DFT results

Crystal & Symmetry & Case & Method & Remark & Energy of substitution [eV] \\
\hline
rock-salt PbSe & Fm$\bar{3}$m & gold atom occupying a lead lattice site, 1 out of 16 & PET-OMat-S (machine-learned potential) & - & 1.98 \\
β-AgMgSb & P4/nmm & bismuth atom occupying an antimony lattice site, 1 out of 8 & DFT (PBE) & - & 0.15 \\
ThB6 & Pm-3m & Hf substituting for Th, 1 in 4 & LAK & doubtful: it includes the strain energy of another functional's geometry & 3.16 \\
NbP & I4$_{1}$md & hafnium atom occupying a niobium lattice site, 1 out of 18 & DFT (PBEsol) & - & -0.15 \\
ordered CdSe$_{0.75}$Te$_{0.25}$ & P3m1 & phosphorus atom occupying a selenium lattice site (site 1 of 3), biaxial ε$_{∥}$ = +2.4% on (0001), doping level 1/12 & PET-OMat-S (machine-learned potential) & - & 1.60 \\
Sr2RuSnO6 & I4/m & Ga substituting for Ru, 1 in 4 & DFT (PBEsol) & - & -3.08 \\
BeCdSn2P4 & I-4 & Sb substituting for Sn (site 1 of 2), 1 in 8 & r²SCAN+D3(BJ) & - & 1.62 \\
γ-InSe & R3m & tin atom occupying an indium lattice site (site 1 of 2), 1 out of 14 & r²SCAN+rVV10 & doubtful: it includes the strain energy of another functional's geometry & 1.35 \\
rhombohedral double perovskite Ba$_{2}$BiTaO$_{6}$ & - & silicon atom occupying a bismuth lattice site, 1 out of 4 & DFT (PBE) & doubtful & -1.65 \\
3R-GaSe & - & antimony atom occupying a selenium lattice site (site 1 of 2), biaxial ε$_{∥}$ = -1% on (0001), doping level 1/14 & PBE+D3(BJ) & - & 1.99 \\
LiCaSn & P-6m2 & Cd substituting for Li (3-fold site), 1 in 12 & PET-OMat-S (machine-learned potential) & - & -0.10 \\
TaV$_{2}$ Laves phase & Fd$\bar{3}$m & hafnium atom occupying a tantalum lattice site, 1 out of 8 & DFT (PBE) & doubtful: it includes the strain energy of another functional's geometry & 0.51 \\